Computed values

Within PBEsol, Al4CuMnSc2 in Amm2 is found to have a computed energy band gap of 0.00 eV. Within PET-MAD-S 1.6 (machine-learned potential), Cu3AuPd in C2/c (remark: without LO-TO splitting) is found to have a highest optical phonon frequency at Γ of 226 cm-1.